Computed values

At the LDA + Landauer transport level, the Ru-decorated Σ13 [001](510) symmetrical tilt boundary in fcc copper (replacing Cu, 3.07 solute atoms per nm²) (remark: the same calculation in r2SCAN missed its lab check on pure metals' clean boundaries; what a magnetic solute adds depends strongly on the functional; the functionals differ on the solute's moment; may not be converged; its magnetic state is unsure) shows a ΔγGB (specific resistance change from the clean GB) of 0.327 fΩ m², an area-normalized resistance of 0.436 fΩ m², a R̄ of 33.1 % and a specific Landauer conductance (per unit area) of 0.7587 ×10¹⁵ S/m².
At the HSE06 on r²SCAN geometries level, an O atom (bonded to 1 In, 1 Ga and 2 Zn; 3.05 Å from the defect) at an O vacancy holding one H (charge -1; as H on metal; the missing O was bonded to 2 In, 1 Ga and 1 Zn; nearest metals In at 2.0 Å, In at 2.2 Å, Zn at 2.5 Å, Ga at 3.0 Å and Zn at 3.1 Å) in amorphous phase of In-Ga-Zn-O with 2:1:3 cation stoichiometry (remark: such values missed their lab check; a learned potential made the glass; metals trap two of the electrons, and in HSE06 such forms are almost never as stable as charge +1) shows a C_Q(¹⁷O) of 1.76 MHz.
According to r2SCAN meta-GGA, an In dangling bond (backed by two As and two O) with added OH near the interface of Al2O3 on In-terminated InAs(001) (1.0 Å into the InAs from interface 1, its upper cation-terminated (001) face against Al2O3) (remark: one site in one model; the passivant also bonds to other atoms; this method missed its lab check) has a d(O-H), q = 0 of 0.965 Å, a harmonic O-H stretch wavenumber, charge state 0 of 3729 1/cm, an anharmonic ν(O-H), q = 0 of 3539 1/cm, a harmonic O–deuterium stretch wavenumber, q = 0 of 2715 1/cm and an anharmonic O–D stretching-mode wavenumber (q = 0) of 2613 1/cm.
According to rev-vdW-DF2, the band of the antisymmetric Hf-O stretch of O bonded to two Hf (one mode per cell) at the reacting site before the step (O)2HfCl2* + H2O → (O)2HfCl(OH)* + HCl (earlier: HfCl4 binds at O-H and loses Cl as HCl, then the grafted group loses Cl as HCl to another O-H) on hydroxylated monoclinic HfO2(-111), with 2.3 terminal OH and 2.3 bridging OH per nm² (1.3 nm² cell) (remark: not checked against measurements) has an out-of-plane IR intensity per cell of 140 km/mol.
According to PBEsol on r²SCAN geometries, Hf migration by the vacancy mechanism in ZrB2 (P6/mmm) (on Zr's site, paired with a vacancy of Zr) (remark: the same calculation in r2SCAN missed its lab check; may not be converged with the cell's size) has an activation energy of diffusion at a fixed vacancy concentration of 6.30 eV.
At the HSE06 hybrid DFT level, a hafnium dopant on an aluminum site adjacent to an aluminum monovacancy (Hf_{Al}–V_{Al}) in α-Al2O3 (R-3c, #167) (charge +1, spin 3/2, about C1 symmetry, nucleus: O with 3 Al at 1.84 to 2.00 Å, 3.06 Å from the atom with the most spin) (remark: the ground state is unsure) shows a PAW-sphere p spin population of the atom of 0.608 electrons.
According to RPBE//r²SCAN+rVV10, the reaction Ga(CH3)3(g) → Ga(CH3)2* + CH3* (dissociative adsorption; Ga(CH3)2 goes to the As atom and CH3 to the In atom) at two bonded surface atoms (bare In and bare As) on bare GaAs(110) surface (surface supercell of 1.35 nm²) (remark: not checked against measurements; the adsorbed state is at another site) has a reactant adsorption energy (negative if bound) of 0.24 eV.
At the r2SCAN meta-GGA level, an In atom (bonded to 5 O; to 6 O without the defect; 2.20 Å from the defect) at an O vacancy (charge 0; the missing O was bonded to 4 In; nearest metals In at 1.5 Å, In at 2.2 Å, In at 2.2 Å, In at 2.5 Å and In at 3.7 Å) in amorphous In-Ga-O with In:Ga = 3:1 (remark: not checked against measurements; a learned potential made the glass; with the core hole its sign may differ) shows an In 1s XPS binding energy shift (initial-state approximation) referenced to the mean of all In sites in the defect-free film of 0.44 eV and an In 1s binding energy shift without final-state effects, relative to the same atom in the absence of the defect of 0.50 eV.
At the transition-state theory with Eckart tunneling on ωB97M-V//ωB97X-D3(BJ) level, the gas-phase conversion of MoO(OH)3Cl to MoO(OH)4 via protonolysis by H2O with release of HCl (remark: this method missed its lab check on rates) shows a decadic logarithm of the reaction rate constant in cm³ per molecule per second at 100 °C in the high-pressure limit of -15.4, a decadic logarithm of the reaction rate constant in cm³ per molecule per second at 200 °C in the high-pressure limit of -15.0, a decadic logarithm of the reaction rate constant in cm³ per molecule per second at 300 °C in the high-pressure limit of -14.8 and a decadic logarithm of the reaction rate constant in cm³ per molecule per second at 400 °C in the high-pressure limit of -14.6.
According to binary-encounter-Bethe (BEB) theory on G0W0 levels//ωB97X-D3(BJ), gaseous Sn(OAc) (name: (acetato)tin) (remark: not checked against measurements) has a Maxwellian-averaged ionization rate coefficient at an electron temperature of 2 eV of 1.1e-15 m³/s, a Maxwellian-averaged ionization rate coefficient at an electron temperature of 3 eV of 5.3e-15 m³/s, a Maxwellian-averaged ionization rate coefficient at an electron temperature of 5 eV of 2.4e-14 m³/s and a Maxwellian-averaged ionization rate coefficient at an electron temperature of 10 eV of 9.8e-14 m³/s.
At the r²SCAN+rVV10 level, the etch step (*O)2SiF2 + F(g) → (*O)SiF3 + *O• (F• breaking the Si-O back bond, from the Si side; once the site has reacted with 1 HF) on low-cristobalite SiO2(101) with 4.9 F per nm² (cell area 1.63 nm²) shows an interatomic Si-F distance in the activated complex (bond made by the reaction) of 2.19 Å, a Si-O separation at the saddle point (bond broken in the reaction) of 1.64 Å and a lower bound for the TS imaginary mode (magnitude) of 136 1/cm.
At the DD-PBE0 on HSE06 geometries level, a germanium–oxygen divacancy (V_{Ge}–V_{O}) in alpha-quartz GeO2 (P3121, #152) (charge +1, spin 1/2, about C1 symmetry, nucleus: Ge with 4 O at 1.70 to 1.92 Å, part of the defect, 4.25 Å from the atom with the most spin) shows a ⁷³Ge NQCC (eQV_zz/h) of -70.0 MHz and a ∫(ρ↑ − ρ↓) dV over the atom's Voronoi cell of 0.000 electrons.
According to r2SCAN meta-GGA, a silicon dopant on an indium site adjacent to a phosphorus monovacancy (Si_{In}–V_{P}) in zinc-blende InP (charge +1, Cs symmetry, local vibrational mode: the highest of 5) has a mode kinetic energy fraction on the defect Si of 0.56, a mode KE fraction on one P at 2.29 Å from defect Si (higher of 2 values) of 0.22, a kinetic energy fraction of the mode localized on the smaller contributor of the 2 P neighbors at 2.29 Å from the defect Si of 0.19 and an angular deviation from ⟨110⟩ of the motion of the silicon atom in the defect of 3 degrees.
According to r²SCAN+rVV10, the ligand transfer Cl* + BBr3 → Br* + BClBr2, which hands Br to a top Ni atom (originally bonded to 5 Cl) on NiCl2(10-14) (1.44 nm² cell) has a ZPE correction to E_ads before reaction of 0.02 eV and a ZPE(separated products) − ZPE(separated reactants) of 0.00 eV.
According to ωB97X-D3(BJ), the protolytic cleavage of a ligand from GaF3 by HN(CH3)2 yielding Ga(N(CH3)2)F2 and HF in the gas phase has a Ga–F bond distance (reacting bond, first reactant) of 1.73 Å, a Mayer bond order of the reacting Ga-F bond in the first reactant of 1.06, a net charge on the Ga atom in reactant 1 by Hirshfeld partitioning of 0.83 e, a separation between the H and N atoms of the second reactant's reacting bond of 1.01 Å and a Mayer's bond order for the reacting hydrogen-nitrogen bond in the second-listed reactant of 0.98.
According to r2SCAN meta-GGA, Si transport along the symmetric Σ13 (510)[001] tilt grain boundary in bcc Mo (remark: this method missed its lab check) has an Em of the Si–vacancy complex on Mo sites, ∥ [001] of 1.97 eV, an Em of the Si–vacancy complex on Mo sites, ∥ [1-50] of 3.67 eV and a Si interstitial(cy) migration barrier along [001] of 2.57 eV.